DFT results

[r²SCAN] Y5Ir2Pb (space group I4/mcm), 193Ir Mössbauer resonance: Ir isomer shift relative to Ir metal = 2.37 mm/s, quadrupole splitting ΔEQ of Ir = -1.95 mm/s, principal EFG component Vzz at the Ir site = -12.4 ×10²¹ V/m², iridium electric field gradient (EFG) asymmetry parameter = 0.37
[r²SCAN] InRhIrO6 (space group P-31c), 193Ir Mössbauer resonance: Ir isomer shift relative to Ir metal = 0.10 mm/s, quadrupole splitting ΔEQ of Ir = 1.29 mm/s, principal EFG component Vzz at the Ir site = 8.40 ×10²¹ V/m², iridium electric field gradient (EFG) asymmetry parameter = 0.00
[r²SCAN] Ce2CrIrP2O2 (space group P-4m2), 193Ir Mössbauer resonance: Ir isomer shift relative to Ir metal = -0.11 mm/s, quadrupole splitting ΔEQ of Ir = 1.61 mm/s, principal EFG component Vzz at the Ir site = 10.4 ×10²¹ V/m², iridium electric field gradient (EFG) asymmetry parameter = 0.00
[r²SCAN] Pr3Ir4Ge13 (space group Pm-3n), 193Ir Mössbauer resonance: Ir isomer shift relative to Ir metal = -0.15 mm/s, quadrupole splitting ΔEQ of Ir = 1.47 mm/s, principal EFG component Vzz at the Ir site = 9.52 ×10²¹ V/m², iridium electric field gradient (EFG) asymmetry parameter = 0.00